Computed values

| Compound | Space group | System | Functional | Remark | Formation energy [eV] |
|---|---|---|---|---|---|
| t-Se | - | point defect Hᵢ[0], 27-atom supercell, referenced to the pure elements | SevenNet-0+D3(BJ) (machine-learned potential) | - | 0.4 |
| HfTa₂C₃ | P3̄m1 | point defect V_Ta[0], 24-atom supercell, referenced to the pure elements | MACE-MPA-0 (machine-learned potential) | - | 5.3 |
| CdHgZnTe₃ | P3m1 | point defect V_Hg[0], 24-atom supercell, referenced to the pure elements | PBE | doubtful: it includes the strain energy of another functional's geometry | 0.8 |
| RuAsP | Pmn21 | neutral As vacancy, 24-atom cell, from the pure elements | PBE | doubtful: it includes the strain energy of another functional's geometry | 2.6 |
| Ge₃Si₃N₈ | P6̄ | point defect V_Si[0], 28-atom supercell, referenced to the pure elements | r2SCAN | - | 12.0 |
| B6PN5 | P31m | neutral O interstitial, 36-atom cell, from the pure elements | PBEsol | - | 3.3 |
| CsFeSe2 | Immm | neutral Cs vacancy, 32-atom cell, from the pure elements | PET-OMat-S (machine-learned potential) | - | 2.2 |
| Al2CTe | R3m | neutral Al vacancy (4-fold site), 28-atom cell, from the pure elements | MS2 | doubtful: it includes the strain energy of another functional's geometry | 1.9 |
| α-Ta2C | P-3m1 | neutral C vacancy, 27-atom cell, Ta-rich | MACE-MPA-0 (machine-learned potential) | - | 0.7 |
| CdHgS₂ | R3m | point defect V_S[0] (next to 1 Cd and 3 Hg), 28-atom supercell, referenced to the pure elements | r²SCAN+rVV10 | - | 1.8 |
| Ga₂CO | P3m1 | point defect Gaᵢ[0], 36-atom supercell, referenced to the pure elements | MACE-MPA-0 (machine-learned potential) | - | 1.6 |
| GaAlPAs | Pmm2 | point defect V_P[0] (site 2 of 3), 24-atom supercell, referenced to the pure elements | SevenNet-l3i5 (machine-learned potential) | doubtful: the cells may differ in a second way, such as a distortion that only some of them made, so their differences needn't come from the stated change | 3.2 |
| TaMoSe₄ | P6̄m2 | point defect V_Mo[0], 24-atom supercell, referenced to the pure elements | r²SCAN+rVV10 | doubtful: it includes the strain energy of another functional's geometry | 5.5 |
| MoRe₃S₄Te₄ | R3m | point defect Reᵢ[0], 48-atom supercell, referenced to the pure elements | PET-OMAD-S (machine-learned potential) | - | 3.9 |
| YNi₂B₂C | I4/mmm | point defect Bᵢ[0], 30-atom supercell, referenced to the pure elements | PBEsol | - | 1.4 |
| Ba₃SrMo₄O₁₆ | P1 | point defect V_O[0] (site 2 of 16), 24-atom supercell, referenced to the pure elements | r²SCAN+rVV10 | - | 5.3 |